Computed values

| formula | space group | case | functional | remark | result |
|---|---|---|---|---|---|
| wurtzite zinc monoxide | P63mc | H_{i}-Cu_{Zn} | PBE0 | - | transition level above valence band (+1/0) 2.07 eV |
| quartz-type germanium(IV) oxide | - | N_{O}-Al_{Ge} | HSE06 hybrid DFT | Al_Ge–N_O(+2) has rearranged away from the named sites; the host may rearrange around Al_Ge–N_O(+2) | transition level above valence band (+2/+1) 1.32 eV; transition level below conduction band (+2/+1) 4.15 eV |
| magnesium monosulfide | F-43m | P_{S} | DD-RSH-CAM | further charges may be stable | transition level above valence band (+3/+1) 1.58 eV; transition level below conduction band (+3/+1) 4.02 eV; transition level above valence band (+1/0) 1.99 eV; transition level below conduction band (+1/0) 3.61 eV; transition level above valence band (0/-1) 2.84 eV; transition level below conduction band (0/-1) 2.76 eV |
| Ba2CaF6 | Immm | O_{F}, at fractional coordinates (0, 0.23, 0.15), position 8l | r²SCAN with HSE06 band edges | - | transition level above valence band (0/-1) 4.07 eV; transition level below conduction band (0/-1) 4.59 eV |
| m-zirconium(IV) oxide | - | Sr_{Zr}-Sr_{Zr} | PBE0 | the host may rearrange around Sr_Zr–Sr_Zr(0); the host may rearrange around Sr_Zr–Sr_Zr(-2) | transition level above valence band (0/-2) 1.84 eV |
| calcium monoaluminate-II | - | Cl_{O}, 4e Wyckoff site, (x, y, z) = (0.49, 0.66, 0.56) | HSE06 hybrid DFT | - | transition level above valence band (+1/-1) 5.34 eV; transition level below conduction band (+1/-1) 0.92 eV |
| Sr6Pd5O15 | C2 | Cl_{O}, crystallographic site 4c, frac. coords. [0.14, 0.85, 0.85] | r²SCAN with HSE06 band edges | further charges may be stable | transition level above valence band (+1/0) 1.45 eV; transition level below conduction band (+1/0) 1.10 eV |
| Sr2Sn | Pnma | Vac_{Sn} | r²SCAN with HSE06 band edges | further charges may be stable | transition level above valence band (+2/+1) 0.31 eV; transition level below conduction band (+2/+1) 0.28 eV; transition level above valence band (+1/0) 0.53 eV; transition level below conduction band (+1/0) 0.06 eV |
| Cd3Se2S | Cc | Vac_{Cd}, 4a site at (0.02, 0.42, 0.01) | r²SCAN+rVV10 with HSE06 band edges | - | transition level above valence band (-1/-2) 1.04 eV; transition level below conduction band (-1/-2) 0.65 eV |
| strontium tellurate | Pbcn | Li_{Sr} | HSE06 hybrid DFT | - | transition level above valence band (0/-1) 1.30 eV; transition level below conduction band (0/-1) 3.02 eV |
| TeSe3O | P1 | F on O's site, site 1a at 0.77 0.61 0.89 | HSE06 hybrid DFT | further charges may be stable | transition level above valence band (+1/-1) 1.12 eV; transition level below conduction band (+1/-1) 0.72 eV |
| Cd3BeS4 | I-42m | F_{S} | r²SCAN with HSE06 band edges | further charges may be stable | transition level above valence band (+1/-1) 1.92 eV; transition level below conduction band (+1/-1) 0.79 eV |
| Cd4BeS5 | I-4 | Li_{Be} | HSE06 hybrid DFT | - | transition level above valence band (+1/-1) 0.48 eV; transition level below conduction band (+1/-1) 2.12 eV |
| SrAu2O4 | I41/a | Gd_{Sr} | HSE06 hybrid DFT | further charges may be stable; 4f levels left out | transition level above valence band (+1/0) 2.70 eV; transition level below conduction band (+1/0) 0.55 eV |
| K2Zn(H2P2O7)2·2H2O | P-1 | Nd_{Zn} | HSE06 hybrid DFT | 4f levels left out | transition level above valence band (+1/-1) 5.22 eV; transition level below conduction band (+1/-1) 1.91 eV |
| ilmenite-type CuVO3 | R-3 | interstitial V | r²SCAN with HSE06 band edges | further charges may be stable | transition level above valence band (+5/+4) 0.44 eV; transition level below conduction band (+5/+4) 1.01 eV; transition level above valence band (+4/+3) 0.83 eV; transition level below conduction band (+4/+3) 0.62 eV; transition level above valence band (+3/+2) 0.93 eV; transition level below conduction band (+3/+2) 0.52 eV |
| ordered GaAs0.75P0.25 | P-43m | P_{i} | r²SCAN with HSE06 band edges | - | transition level above valence band (0/-1) 0.84 eV; transition level below conduction band (0/-1) 0.83 eV |
| cubic yttrium sesquioxide | - | Vac_{O}-Ge_{Y} | r2SCAN meta-GGA | - | transition level above valence band (+3/+1) 1.91 eV; transition level above valence band (+1/-1) 3.55 eV; transition level above valence band (-1/-2) 3.82 eV; transition level above valence band (-2/-3) 4.29 eV |
| YAM (yttrium aluminium monoclinic) | - | Vac_{O}, 4e Wyckoff site, (x, y, z) = (0.32, 0.72, 0.38) | r²SCAN with HSE06 band edges | further charges may be stable | transition level above valence band (+2/0) 3.84 eV; transition level below conduction band (+2/0) 2.28 eV |
| Ag2SnSeS2 | Cmc21 | F_{S} | HSE06 hybrid DFT | further charges may be stable | transition level above valence band (+1/-1) 0.94 eV; transition level below conduction band (+1/-1) 0.10 eV |
| CuAl3P2Se2 | P-4m2 | Vac_{Se} | r²SCAN with HSE06 band edges | - | transition level above valence band (+2/0) 0.16 eV; transition level below conduction band (+2/0) 1.74 eV; transition level above valence band (0/-1) 1.14 eV; transition level below conduction band (0/-1) 0.77 eV; transition level above valence band (-1/-2) 1.83 eV; transition level below conduction band (-1/-2) 0.08 eV |
| Cu2MgGeTe4 | I-42m | Ge_{Mg} | r²SCAN+rVV10 with HSE06 band edges | further charges may be stable | transition level above valence band (+2/+1) 0.12 eV; transition level below conduction band (+2/+1) 0.76 eV; transition level above valence band (+1/0) 0.38 eV; transition level below conduction band (+1/0) 0.50 eV |
| In2GeS4 | Pnma | interstitial H | DD-RSH-CAM | - | transition level above valence band (+1/-1) 1.26 eV; transition level below conduction band (+1/-1) 0.17 eV |
| La3InO6 | Cmc21 | N_{O}, 4a site at (0, 0.47, 0.73) | r²SCAN with HSE06 band edges | further charges may be stable | transition level above valence band (+3/+2) 1.12 eV; transition level below conduction band (+3/+2) 3.16 eV; transition level above valence band (+2/+1) 1.55 eV; transition level below conduction band (+2/+1) 2.73 eV; transition level above valence band (+1/0) 1.78 eV; transition level below conduction band (+1/0) 2.50 eV |